Computed values

We ran DFT (LDA) on Pt4Se5Te3 in P3m1 (+3% uniaxial strain along [1-100], other dimensions held) and found that its DOS within ~0.4 eV of EF is 0.335 states/eV per atom.

We ran DFT-PBEsol on Al4HfC4 in P-3m1 and found that its DOS within ~0.4 eV of EF is 0.109 states/eV per atom.